Simulation summary

| Crystal | Space group | Theory | Result |
|---|---|---|---|
| RbRu2O6 | Fd-3m | r²SCAN | bulk modulus 126 GPa |
| BiScO3 | R-3 | vdW-DF-cx | E_f -2.43 eV/atom |